Simulation summary

When a substitutional Ni impurity at the Ti site (Ni_Ti) in dititanium nitride [P4₂/mnm] is calculated with r2SCAN, the Ni site moment, m(Ni) is 0.0 μB, the trace of the relaxation volume tensor is -3.5 Å^3 and the minimum Ni-N distance is 1.98 Å.
When the gas-phase ion-pair formation e⁻ + PH2(NMe2) → PH(NMe2)⁺ + H⁻ + e⁻ is calculated with PBE0-D3(BJ)//ωB97X-D3(BJ) (remark: not checked against measurements), the thermodynamic threshold energy at 0 K is 9.21 eV.
When the gas-phase protolysis Mo(CH2CHCH2)Cp(CO)2 + HCOOH → Mo(CH2CHCH2)(HCOO)(CO)2 + CpH is calculated with transition-state theory with Eckart tunneling on PW6B95-D3(BJ)//ωB97X-D3(BJ) (remark: the same calculation in ωB97M-V missed its lab check on rates; part of the path wasn't followed, so the barrier may be higher), the log10 k_HPL at 100 °C (k in cm³/molecule/s) is -36.4, the log10 k_HPL at 200 °C (k in cm³/molecule/s) is -31.9, the log10 k_HPL at 300 °C (k in cm³/molecule/s) is -29.0 and the log10 k_HPL at 400 °C (k in cm³/molecule/s) is -26.8.
We ran HSE06 + Boltzmann transport with a constant mean free path on Ir1 La1 Si1 [P2₁3] (DFT-r2SCAN optimised crystal structure) (remark: the same calculation in r2SCAN missed its lab check) and found that its apparent carrier conc. n_Hall at 295 K (from magnitude of avg. RH) is 0.682 ×10²² cm⁻³ and its carrier Hall mobility normalised to a mean free path of 1 nm at 295 K is 2.64 cm²/(V s).
We ran rev-vdW-DF2 on NH₃ over Mo(110) half covered by a (2×1) O adlayer in threefold hollows (molecular adsorption, coverage 0.89 nm⁻²) and found that its d_min(N_ads-Mo_surf) is 2.31 Å.
We ran HSE06 on a substitutional Cr impurity at the Al site (Cr_Al) in wurtzite aluminum nitride (remark: a charge may not be stable; this method missed its lab check) and found that its max. stable charge state q is 2 e.
When NH₃ on clean anatase TiO₂(001) (molecular adsorption, coverage 0.78 nm⁻²) is calculated with ωB97M-V//r²SCAN+rVV10 (remark: the real surface's reconstruction is left out; a bond of the surface opens), the adsorption energy, negative when adsorption is favourable is -1.75 eV.
We ran rev-vdW-DF2 on the reaction AlH(Me-amd)* → Al(Me-amd)* + H* on Al/Sc-terminated Al3Sc(111) (Me-amd: N,N'-dimethylacetamidinate) and found that its Al-H separation at the saddle point for the dissociating bond is 2.40 Å, its transition-state imaginary-mode wavenumber with immobile slab atoms, sign dropped is 193 cm⁻¹, its total net Bader charge of the adsorbed species in the TS geometry is -0.60 e and its ΔE_ZPE‡ for the forward reaction is -0.08 eV.